Calculated properties

We ran GGA-PBEsol on neutral antisite gallium on the indium sublattice (site 1 of 3) in In3GaAl4P8 (space group P3m1, No. 156) (48-atom cell, chemical potentials of the pure elements) and found that its ΔEf is -0.53 eV.
When neutral antisite cadmium on the zinc sublattice (site 1 of 5) in MgCdZn5O7 (space group R3m, No. 160) (42-atom cell, chemical potentials of the pure elements) is calculated with r²SCAN, the ΔEf is 1.08 eV.
We ran HSE on neutral hydrogen in an interstitial position in Ta8W (space group I4/mmm, No. 139) (tungsten-rich, 27 atoms/cell) (remark: doubtful: it includes the strain energy of another functional's geometry) and found that its ΔEf is -0.62 eV.
We ran TM on a neutral N interstitial in ScHf3Al8 (space group P3m1) (36-atom cell, from the pure elements) (remark: doubtful: it includes the strain energy of another functional's geometry) and found that its ΔEf is -0.89 eV.
When a neutral fluorine vacancy (5-fold site) in Rb2CuF5 (space group P4/mmm, No. 123) (32-atom cell, chemical potentials of the pure elements) is calculated with SevenNet-l3i5 (machine-learned potential), the ΔEf is 1.56 eV.
We ran r2SCAN+SOC on a neutral aluminum vacancy in MgGa6Al (space group P4/mmm, No. 123) (32-atom cell, chemical potentials of the pure elements) and found that its ΔEf is -0.25 eV.
We ran r²SCAN on neutral interstitial zinc in InGaZnO4 (space group R3m, No. 160) (28-atom cell, chemical potentials of the pure elements) and found that its ΔEf is 4.11 eV.
When a neutral Al-on-Fe antisite in TiFe2Al (space group Fm-3m) (32-atom cell, from the pure elements) is calculated with r²SCAN (remark: doubtful: it includes the strain energy of another functional's geometry), the ΔEf is -0.10 eV.
We ran r²SCAN on neutral antisite phosphorus on the gallium sublattice (site 2 of 3) in InGa5P4As2 (space group C222, No. 21) (24-atom cell, chemical potentials of the pure elements) and found that its ΔEf is 2.95 eV.
When neutral fluorine in an interstitial position in Sr3NiPtO6 (space group R-3c, No. 167) (44-atom cell, chemical potentials of the pure elements) is calculated with GGA-PBEsol, the ΔEf is -1.75 eV.
When a neutral Ga vacancy (next to 1 In and 3 S) in In4Ga4S3Se5 (space group P3m1) (48-atom cell, from the pure elements) is calculated with r2SCAN+D3(BJ), the ΔEf is 2.57 eV.
When a neutral vanadium vacancy (site 3 of 4) in ZrTa3V8 (space group P3m1, No. 156) (36-atom cell, chemical potentials of the pure elements) is calculated with r²SCAN, the ΔEf is 2.53 eV.
When a neutral Ti vacancy (site 1 of 2) in BaSr2Ti3O9 (space group P-3m1) (30-atom cell, from the pure elements) is calculated with MACE-MPA-0+D3(BJ) (machine-learned potential), the ΔEf is 13.97 eV.
When a neutral strontium vacancy (site 2 of 2) in ordered Ba0.25Sr0.75S (space group P4/mmm, No. 123) (32-atom cell, chemical potentials of the pure elements) is calculated with GGA-PBEsol, the ΔEf is 7.39 eV.
We ran r²SCAN on a neutral tellurium vacancy (site 2 of 3) in Zn8S3Se2Te3 (space group Pm, No. 6) (32-atom cell, chemical potentials of the pure elements) (remark: doubtful: it includes the strain energy of another functional's geometry) and found that its ΔEf is 3.11 eV.
When a neutral Sn vacancy (site 5 of 6) in Sn3Si2 (space group Cm) (30-atom cell, Si-rich) is calculated with r²SCAN, the ΔEf is 1.46 eV.
When a neutral silver vacancy (next to 8 Ag and 4 Cu) in Ag4Cu (space group I4/mmm, No. 139) (copper-rich, 25 atoms/cell) is calculated with HSE (remark: doubtful: it includes the strain energy of another functional's geometry), the ΔEf is 0.96 eV.
We ran HSE on a neutral Se vacancy (next to 4 Hg) in CdHg5Se2Te4 (space group Cm) (36-atom cell, from the pure elements) (remark: doubtful: it includes the strain energy of another functional's geometry) and found that its ΔEf is 1.25 eV.
We ran GGA-PBEsol on a neutral Cu-on-Au antisite (next to 1 Cu, 1 Ni and 6 Sn) in Ni2Au3CuSn6 (space group P-3m1) (36-atom cell, from the pure elements) and found that its ΔEf is 0.46 eV.
When a neutral palladium vacancy in La2Pd6Zn (space group P-3m1, No. 164) (27-atom cell, chemical potentials of the pure elements) is calculated with PET-MAD-S 1.6 (machine-learned potential), the ΔEf is 1.41 eV.
When neutral antisite aluminum on the copper sublattice in TaCuAl2 (space group P4/mmm, No. 123) (32-atom cell, chemical potentials of the pure elements) is calculated with SCAN (remark: doubtful: it includes the strain energy of another functional's geometry), the ΔEf is 0.17 eV.
We ran N12 on a neutral lanthanum vacancy in LaHCl2 (space group R3m, No. 160) (28-atom cell, chemical potentials of the pure elements) (remark: doubtful: it includes the strain energy of another functional's geometry) and found that its ΔEf is 7.82 eV.
When a neutral La vacancy in antiperovskite La3InO (space group Pm-3m) (40-atom cell, from the pure elements) is calculated with GGA-PBEsol, the ΔEf is 1.78 eV.
We ran r2SCAN+SOC on a neutral Xe interstitial in Sr2YS3 (space group P-3m1) (24-atom cell, from the pure elements) (remark: doubtful: it includes the strain energy of another functional's geometry) and found that its ΔEf is 7.99 eV.